First-principles data

Task: estimate the r2SCAN meta-GGA result for Pt$_2$Si (diplatinum silicide) [I4/mmm] (under uniaxial tension along [110], all other stress components relaxed).
Answer: strain energy (at 1% tensile strain) 1.5 meV/atom, strain energy (at 1.75% tensile strain) 4.7 meV/atom and strain energy (at 2.1% tensile strain) 6.8 meV/atom

Task: estimate the r2SCAN meta-GGA result for a periodically ordered alloy containing 1 C_Si per 16 Si lattice sites in Si (elemental silicon) [Fd$\bar{3}$m] (F$\bar{4}$3m Si$_{15}$C cell, zero net charge, (111)[11$\bar{2}$] shear deformation with all other strains free to relax).
Answer: strain energy (at 1.4% shear strain) 0.7 meV/atom, strain energy (at 3.5% shear strain) 4.5 meV/atom, strain energy (at 7% shear strain) 17.1 meV/atom, strain energy (at 10.5% shear strain) 37.0 meV/atom, strain energy (at 14% shear strain) 62.5 meV/atom and strain energy (at 17.5% shear strain) 92.1 meV/atom